First-principles data

formula & space group & system & functional & remark & result \\
\hline
lone In adatom on stepped Ru(0001) at the B step (triangular microfacet) & - & - & RPBE & - & E(step foot) − E(terrace) -0.439 eV \\
bare amorphous Al2O3 & - & one impact of a neutral 15 eV Ar atom, incident along the normal, on a line that passes 0.79 Å from O 0.6 Å below the top and 0.88 Å from Al 1.2 Å below the top, slab at 0 K, depths below the host's highest atom, negative above it & r2SCAN molecular dynamics & the total energy wasn't well conserved; one trajectory, not a mean; a learned potential made the glass & kinetic energy of the target slab 1.3 fs into the simulation 0.00 eV; kinetic energy of the target slab 8.9 fs into the simulation 0.00 eV; kinetic energy of the target slab 16.7 fs into the simulation 0.08 eV; kinetic energy of the target slab 25.4 fs into the simulation 2.16 eV; kinetic energy of the target slab 34.2 fs into the simulation 3.93 eV; kinetic energy of the target slab 46.5 fs into the simulation 7.88 eV \\
protonolysis reaction ZrH$_2$F$_2$(g) + H$_2$(g) → ZrH$_3$F(g) + HF(g) & - & - & CCSD(T)//ωB97X-D3(BJ) & the same calculation in ωB97M-V missed its lab check on transition metals' reaction enthalpies & ΔH$_r$(T = 298 K) 231.5 kJ/mol \\
amorphous Si3N4 with 4.3 NH2 and 4.3 NH per nm² & - & etch step (*N)2SiF2 + HF(g) → (*N)SiF3 + *NH (HF breaking the Si-N back bond, with a neighbouring group of the surface as the proton's relay; once the site has reacted with 1 HF), at the Si that starts bonded to F at 1.59, F at 1.60, N at 1.72 and N at 1.73 Å, whose 1.73 Å bond breaks, 1.16 nm² cell & r2SCAN+rVV10 & not checked against measurements; its edge-sharing tetrahedra may be unusually reactive; one patch of a glass that a learned potential made; one site of one small amorphous model; the surface is metastable, as it has a lower form & reaction energy from separated reactants to product -1.35 eV \\
a-In$_2$O$_3$ & - & In atom (bonded to 5 O and 1 H; to 6 O without the defect; 2.20 Å from the defect) at interstitial H (charge -1; as H on metal; nearest metals In at 2.1 Å, In at 2.2 Å, In at 2.4 Å, In at 2.5 Å and In at 3.2 Å) & LAK on r2SCAN geometries & such values missed their lab check, which had only other elements; a learned potential made the glass; usually not the lowest form at this charge; includes a lasting rearrangement of the glass & ¹¹⁵In nuclear quadrupole coupling constant (C_Q) -195 MHz \\
WO$_3$ & P2$_1$/c, #14 & Pd interstitial ($\mathrm{Pd_{i}}$) & G₀W₀@r2SCAN + r2SCAN relaxation energies & a lower state may be missing; less sure for a partly filled d or f shell; a charge may not be stable; the host's gap is unsure; not converged with the cell's size; not checked against measurements & (4+/3+) defect level above the top of the valence band 1.65 eV; (3+/2+) defect level above the top of the valence band 1.73 eV \\
gallium zinc oxide (amorphous, 5 Ga per 1 Zn) & - & O atom (bonded to 3 Ga; 3.79 Å from the defect) at interstitial H (charge +1; as a hydroxyl; nearest metals Ga at 2.4 Å, Ga at 2.4 Å, Ga at 2.6 Å, Zn at 2.7 Å and Zn at 3.1 Å) & LAK on r2SCAN geometries & such values missed their lab check; a learned potential made the glass & C_Q(¹⁷O) 4.03 MHz \\
first intermediate species in the splitting of the Si–Ge linkage of Si(GeH$_3$)(OH)$_2$–GeH$_3$ (a molecular cluster model of SiGe) by HF attack in water & - & 4 further explicit waters, etchant at 1 mol/L, associative path; at this point: adduct & B3LYP-D4/C-PCM & - & r(Si–Ge_leaving) 2.407 Å; new Si–F bond length 1.837 Å; angle between the newly formed bond and the leaving-group bond 89 ° \\
amorphous oxide with a metal composition of In:Ga:Zn = 2:3:1 & - & O atom (bonded to 3 Ga at 1.83 to 1.95 Å), defect-free, quenched sample 8 & r2SCAN with semicore states & such values missed their lab check; a learned potential made the glass & C_Q(¹⁷O) 5.43 MHz \\
otherwise H-covered Si(001)-2×1 & - & band of the symmetric Ge-H stretch of GeH3 bonded to Si (one mode per cell) at the reacting site after the step Ge2H6(g) → GeH3* + GeH3* (at the two atoms of one dimer (bare Si and bare Ge)), 2.4 nm² cell & rev-vdW-DF2 & not checked against measurements; the product may have lower forms & I$_{IR}$ per cell (E ⊥ surface) 6.8 km/mol \\
Ru$_2$Al$_3$ & I4/mmm, #139 & self-supporting film (orientation (001), thickness 2.86 nm), 20 atomic layers, both faces Al-terminated and cut 1.26 Å above the next Ru layer, 300 K, current along [110] & RPBE on rescaled r2SCAN geometries & not checked against measurements & width-normalized ballistic conductance at ΔE$_F$ = -0.2 eV 21.8 G₀/nm; width-normalized ballistic conductance at ΔE$_F$ = -0.1 eV 19.6 G₀/nm; width-normalized ballistic conductance at ΔE$_F$ = +0.1 eV 16.7 G₀/nm; width-normalized ballistic conductance at ΔE$_F$ = +0.2 eV 15.4 G₀/nm \\
3C-SiC & - & S interstitial ($\mathrm{S_{i}}$), in the lowest form on its migration path & hybrid DFT (HSE06) & not checked against measurements & charge-state +2 relaxation volume, Fermi level pinned to the valence band edge 20.2 Å3; relaxation volume in charge state +2 with the Fermi level at the conduction band minimum 19.4 Å3 \\
metathesis reaction AlH(C$_2$H$_5$)(CH$_3$) + Zn(C$_2$H$_5$)$_2$ → AlH(C$_2$H$_5$)$_2$ + Zn(C$_2$H$_5$)(CH$_3$) in the gas phase & - & - & ωB97M-V//ωB97X-D3(BJ) & not checked against measurements & ΔH$_r$(T = 298 K) -2.9 kJ/mol; ΔG$_r$ at 1 bar and 100 °C -0.7 kJ/mol; ΔG$_r$ at 1 bar and 200 °C -0.1 kJ/mol; ΔG$_r$ at 1 bar and 300 °C 0.4 kJ/mol; ΔG$_r$ at 1 bar and 400 °C 1.0 kJ/mol \\
H adatom on Rh(100) & - & - & RPBE//rev-vdW-DF2 & the same calculation in rev-vdW-DF2 missed its lab check & formation energy with H$_2$(g) as the reference state -0.37 eV \\
Si$_2$CN$_4$ & Aea2, #41 & Sc-for-C substitution ($\mathrm{Sc_{C}}$) & G₀W₀@r2SCAN + r2SCAN relaxation energies & less sure for a partly filled d or f shell; the host's gap may be too narrow; not converged with the cell's size; not checked against measurements & (0/-) defect level above the top of the valence band 3.34 eV \\
ZnInGaO4 & R3m & Pb on In's site, ordered model, charge +1 & DFT (r2SCAN) & - & distance between Pb and its 6 nearest O neighbours 2.20 Å; radial force constant k$_r$ between Pb and each of its 6 nearest O neighbours 5.8 eV/Å² \\
a-Ga$_2$O$_3$ & - & O atom (bonded to 2 Ga; to 3 Ga without the defect; 1.61 Å from the defect) at interstitial H (charge -1; as a hydroxyl; nearest metals Ga at 2.4 Å, Ga at 2.5 Å, Ga at 2.7 Å, Ga at 3.3 Å and Ga at 3.3 Å) & HSE06 on r2SCAN geometries & such values missed their lab check; a learned potential made the glass; metals trap two of the electrons; includes a lasting rearrangement of the glass & C_Q(¹⁷O) 4.95 MHz \\
Co & P6$_3$/mmc, #194 & surface step with line direction [-12-10] on the (10-10) plane, unreconstructed, one layer high & r2SCAN+rVV10 on rescaled PBEsol geometries & not checked against measurements; not resolved from the numerical error & step-step interaction coefficient A (energy per unit length A/w², terrace width w) -165 meV Å \\
monoclinic HfO$_2$ & - & Y–Zr defect pair ($\mathrm{Y_{Hf}}$–$\mathrm{Zr_{Hf}}$), charge 0, spin 1/2, about C1 symmetry, nucleus: O with 2 Hf at 2.14 to 2.16 Å and 1 Y at 2.37 Å, with the most spin & hybrid DFT (HSE06) & - & p-orbital spin population in the atom's PAW sphere 0.637 electrons \\
the reaction WH2Cp2* + H* → WH2(Cp)* + CpH* on W(110) & - & - & r2SCAN+rVV10//rev-vdW-DF2 & the same calculation in rev-vdW-DF2 missed its lab check; an adsorbate's ring lies on the surface, and has nearly left its metal; the saddle is only one stage's, and another may be higher; the barrier may be far too high, as the path may not begin at the reactant's lowest pose; DFT didn't follow the whole path & E$_{act}$ vs. separately adsorbed reactants 1.49 eV \\
ZnSe (space group F-43m) doped with Br to 1.4×10²¹ cm⁻³ (6.25% substitution of Se) & - & periodic array of neutral dopants, at the undoped r2SCAN lattice, no spin-orbit coupling & LAK on r2SCAN geometries & not checked against measurements & free electrons per dopant 1 \\
gallium zinc oxide (amorphous, 1 Ga per 2 Zn) & - & O atom (bonded to 3 Ga; 3.47 Å from the defect) at an O vacancy (charge +2; the missing O was bonded to 1 Ga and 2 Zn; nearest metals Zn at 1.7 Å, Ga at 2.6 Å, Zn at 3.1 Å, Zn at 3.2 Å and Ga at 3.3 Å) & DFT (r2SCAN) & such values missed their lab check; a learned potential made the glass & C_Q(¹⁷O) 5.88 MHz; quadrupolar asymmetry 0.29 \\
A-type La$_2$O$_3$ & - & Ge–vacancy defect pair ($\mathrm{Ge_{La}}$–$\mathrm{V_{O}}$), charge 0, spin 1/2, on the O site with 4 La at a mean 2.39 Å, about Cs symmetry & r2SCAN on HSE06 geometries & this charge is never the stable one & total spin-up minus spin-down population of the Ge atoms 0.51 electrons; total spin-up minus spin-down population of the La atoms 0.20 electrons; total spin-up minus spin-down population of the O atoms 0.28 electrons \\
RP Sr$_4$Sn$_3$O$_{10}$ & - & stress-free, space group P21/c, the ideal Ruddlesden-Popper cell's axes a ≤ b & PBEsol on r2SCAN+rVV10 geometries & not checked against measurements; the Ruddlesden-Popper cell can't hold tilts that may lower it & site-averaged aa component of the O Born effective charge tensor -2.27 e; average O Born charge Z* parallel to b -2.27 e; mean Z*$_{cc}$(O) -2.23 e \\
amorphous oxide with a metal composition of In:Ga:Zn = 2:1:3 & - & O atom (neighbours Zn at 1.96 Å (which has 4 O), Ga at 1.99 Å (5 O), Zn at 2.03 Å (4 O), Zn at 2.06 Å (4 O); 3.7 Å from the defect) at interstitial H (charge -1; as H on metal; nearest metals Zn at 1.7 Å, Zn at 1.7 Å, Zn at 2.6 Å, Zn at 2.7 Å and Zn at 3.0 Å) & DFT (r2SCAN) & not checked against measurements; a learned potential made the glass; usually not the lowest form at this charge; includes a lasting rearrangement of the glass; without the cell's charged background, about 0.2 eV higher per unit of positive charge; with the core hole its sign may differ & initial-state O 1s core-level shift (CLS) from the mean O binding energy in the defect-free film -0.08 eV; initial-state O 1s core-level shift (CLS) from the same atom's binding energy in the pristine structure -0.71 eV \\
NH$_2$O⁻-induced rupture of the Ge–H bond of GeH$_3$-H in aqueous media & - & 3 further explicit waters, etchant at 1 mol/L, direct path with no adduct & DLPNO-CCSD(T)/CBS//B3LYP-D4 plus ωB97M-V/SMD solvation & this method missed its lab check & relative Gibbs energy of the pre-reactive complex (25 °C, separated reactants as zero) 24.2 kJ/mol; free energy at 25 °C of the bond-cleaved intermediate with a new group on the centre, relative to the isolated reactants 121.1 kJ/mol; free energy of the hydrogen-transfer transition state TS2 with respect to the isolated reactants at 25 °C 127.2 kJ/mol; Gibbs free energy change from the separated reactants to the product complex at 25 °C 24.8 kJ/mol \\
SiHCl$_3$* dissociation to SiHCl$_2$* + Cl* over Si-precovered, Si-terminated tetragonal WSi$_2$(112) (14.5 adatoms/nm²) & - & 1.24 nm² cell & RPBE//rev-vdW-DF2 & an adsorbed state may be short-lived; the search may have missed a lower arrangement of the layer; the saddle is mainly another motion than the bond's breaking; the reactant is unbound in this method, so this means little & forward activation barrier from the adsorbed reactant 0.63 eV \\
loss of one H atom from adsorbed CHOH to the Al/Ru-terminated RuAl(110) surface, leaving COH* and H* & - & - & harmonic transition-state theory on optB88-vdW//rev-vdW-DF2 & the same calculation in rev-vdW-DF2 missed its lab check on barriers; the saddle is mainly another motion than the bond's breaking & 200 °C forward rate constant, log10(k/s⁻¹) 9.7; 300 °C forward rate constant, log10(k/s⁻¹) 10.4; 400 °C forward rate constant, log10(k/s⁻¹) 10.8; 300 °C reverse rate constant per site at unit coverages, log10(k/s⁻¹) 3.7 \\
diamond-cubic Ge & Fd-3m & As on Ge's site next to a vacancy of Ge, at the measured lattice, charge -2, spin 1/2, about Cs symmetry, nucleus: Ge with 3 Ge at 2.48 to 2.53 Å, with the most spin, mean of 2 alike & r2SCAN on HSE06 geometries & probably depends on the cell's size; sensitive to the k-mesh; the isotropic part lacks core polarization & ⁷³Ge Fermi contact hyperfine interaction -158 MHz; ⁷³Ge anisotropic hf coupling A$_{aniso}$ (A∥ = A$_{iso}$ + 2A_aniso) -6.20 MHz \\
gaseous MoCl5(thf) & - & name: pentachloro(tetrahydrofuran)molybdenum & binary-encounter-Bethe (BEB) theory on Hartree-Fock orbitals with an ωB97M-V threshold & not checked against measurements; its ionization threshold is unsure & Maxwellian electron-impact ionization rate coefficient at T$_e$ = 2 eV 4.4e-16 m³/s; Maxwellian electron-impact ionization rate coefficient at T$_e$ = 3 eV 4.3e-15 m³/s; Maxwellian electron-impact ionization rate coefficient at T$_e$ = 5 eV 3.3e-14 m³/s; Maxwellian electron-impact ionization rate coefficient at T$_e$ = 10 eV 1.9e-13 m³/s \\
reaction MoH2Cp2* + H* → MoH2(Cp)* + CpH* on Mo(110) & - & - & RPBE//rev-vdW-DF2 & an adsorbate's ring lies on the surface, and has nearly left its metal; the saddle is only one stage's, and another may be higher; the barrier may be far too high, as the path may not begin at the reactant's lowest pose; DFT didn't follow the whole path & E$_{act}$ vs. separately adsorbed reactants 0.86 eV \\
first transition state in the aqueous cleavage of the Ge-Ge bond of Ge(SiH3)2(OH)-GeH3 (a cluster model of SiGe) by HF2⁻ & - & 3 further explicit waters, etchant at 1 mol/L, direct path with no adduct; at this point: Ge-F forms and Ge-Ge breaks & B3LYP-D4/C-PCM & the vibrations don't confirm a saddle & imaginary frequency magnitude 16 cm⁻¹ \\